Al7P5As2 in R3m, neutral Al interstitial, 56-atom cell by r²SCAN (remark: doubtful: the moment doesn't fit the electron count, so bands are partly filled on this k-mesh) -> net spin magnetisation per cell 0.736 Bohr magnetons, largest single-site spin moment (m<sub>max</sub>) 0.040 Bohr magnetons
CaMg6VO8 in P4/mmm, neutral O vacancy (next to 1 Ca and 5 Mg), 32-atom cell by BLYP -> net spin magnetisation per cell 6 Bohr magnetons, largest single-site spin moment (m<sub>max</sub>) 2.615 Bohr magnetons
Y3CuGeS7 in P63, Cl substituting for S (site 2 of 3), 1 in 28 by LDA -> net spin magnetisation per cell 1 Bohr magnetons, largest single-site spin moment (m<sub>max</sub>) 0.380 Bohr magnetons
Mn<sub>5</sub>O<sub>8</sub> in No. 166, neutral vacancy on the Mn sublattice (V<sub>Mn</sub>) (site 2 of 3), 26-atom simulation cell by HSEsol -> net spin magnetisation per cell 31 Bohr magnetons, largest single-site spin moment (m<sub>max</sub>) 4.229 Bohr magnetons